DFT results

DFT-LDA predicts that NbRuSi (space group F-43m, cubic) (lattice parameters set to VRuSi values) has a density of states within about 0.2 eV of the Fermi level of 1.011 states/eV per atom and a mean Fermi velocity of 3.791 10⁵ m/s.

DFT (PBEsol) gives Mg2Si (space group Fm-3m) a bulk modulus of 56 GPa. Experimentally, it has a bulk modulus of 55 GPa (Voigt average from measured stiffnesses).